Computed values

Formula	Symmetry	Theory	Remark	Energy of mixing from BeHF and MgHF in the I212121 structure [meV/atom]
Mg$_{3}$BeH$_{4}$F$_{4}$	C2	PET-MAD-S 1.6 (machine-learned potential)	doubtful: the cell and its end members may not have kept one structure	-2.713